Measurements on Ag2HgSnS4 (wurtzite-stannite, Pmn21) find a band gap of 1.32 eV.
Q: What does HSE06 give for Ag2HgSnS4 (P-42c)?
A: The computed bandgap is 1.03 eV.